Simulation summary

According to MACE-MPA-0 (machine-learned potential), tetragonal NaGaI₄ in I4̄ has a single-crystal elastic constant C44 of 2.97 GPa, a Poisson's ratio (Voigt–Reuss–Hill average) of 0.294, a speed of sound (longitudinal, polycrystalline) of 1.270 km s⁻¹, a speed of sound (shear waves, polycrystal) of 0.686 km s⁻¹ and a θD^el of 61.84 K.
At the rVV10 level, VWO5 in P4/n shows a single-crystal elastic constant C44 of 27.59 GPa, a maximum zone-centre vibrational frequency of the computational cell of 953.2 cm⁻¹, a highest spin moment of any atom of 0.686 Bohr magnetons and a Poisson's ratio (Voigt–Reuss–Hill average) of 0.136.